Simulation summary

PtZrSi2 [Pmma, no. 51] | LDA | N(E) within ~0.4 eV of EF 0.520 states/eV per atom
TiPt3SSe7 [Pm] | rev-vdW-DF2 | N(E) within ~0.4 eV of EF 0.258 states/eV per atom
hcp Re [P63/mmc] | rev-vdW-DF2 | N(E) within ~0.4 eV of EF 0.837 states/eV per atom
NiCo2TiSi5 [Imm2, no. 44], neutral missing Si atom (next to 3 Co, 1 Ni and 6 Si), supercell size: 36 atoms | r2SCAN+rVV10 | N(E) within ~0.4 eV of EF 0.393 states/eV per atom
TiTa3C4 [P4/mmm, no. 123], neutral missing Ta atom (site 2 of 2), supercell size: 32 atoms | RPBE | N(E) within ~0.4 eV of EF 0.277 states/eV per atom
Mo3W2NbC6 [P3m1, no. 156] | r²SCAN | N(E) within ~0.4 eV of EF 0.268 states/eV per atom
Al2CoIr [P4/mmm, no. 123], Ga replacing Al, 6.25% Ga doping | PBEsol | N(E) within ~0.4 eV of EF 0.328 states/eV per atom | spin polarization around the Fermi energy 10.34 % | total spin magnetic moment of the cell 1.519 μ_B | largest on-site spin moment 0.242 μ_B
ordered PtS0.4Se1.6 [P-3m1, no. 164] | LDA | N(E) within ~0.4 eV of EF 0.267 states/eV per atom
Sn6Ge3Si5 [P1, no. 1], neutral missing Si atom (next to 1 Ge and 3 Si), supercell size: 28 atoms | PBE | N(E) within ~0.4 eV of EF 0.274 states/eV per atom
ordered Sn0.5Ge0.5Te [Pmn21, no. 31], Bi replacing Sn, 25% Bi doping | LDA | N(E) within ~0.4 eV of EF 0.215 states/eV per atom
alpha-WSi2 | r²SCAN | N(E) within ~0.4 eV of EF 0.099 states/eV per atom
BiMn [P63/mmc, no. 194], (11-20) slab, film 8.6 angstroms in thickness | PBE | N(E) within ~0.4 eV of EF 0.609 states/eV per atom | spin polarization around the Fermi energy -9.32 % | largest on-site spin moment 3.626 μ_B